Compound, Symmetry, Functional, Remark, HfZr7N8–HfZr7C8 mixing energy (C2/m endmembers as reference) [meV per atom]
monoclinic HfZr7C3N5, #8, r2SCAN+rVV10, doubtful: it includes the strain energy of another functional's geometry, -47.87